Si-centred dangling bond with C₃ back-bonds near the nitrogen-incorporated SiO2/4H-SiC polar-face interfaces, 0.7 Å into the 4H-SiC from interface 1, the Si face, (0001), of 4H-SiC against nitrided SiO2, total charge 0, reaction: Si• + HCl → Si-Cl + H; r2SCAN+rVV10 + transition-state theory with a kT/h prefactor (remark: one path at one site in one model; not checked against measurements); log10(k_rev/s⁻¹) with zero-point energy correction at 125 °C 4.3; log10(k_rev/s⁻¹) with zero-point energy correction at 400 °C 8.1
vacant oxygen site near the boundary between (001)-oriented SnO and its amorphous Al2O3 overlayer, 2.7 Å into the amorphous Al2O3 from interface 1, total charge 0, reaction: the O vacancy + H2 → 2 H on its cations; HSE06+D3(BJ) + transition-state theory with a kT/h prefactor (remark: one path at one site in one model; the products have a lower arrangement; not checked against measurements); log10(k_rev/s⁻¹) with zero-point energy correction at 125 °C -6.1; log10(k_rev/s⁻¹) with zero-point energy correction at 400 °C 1.9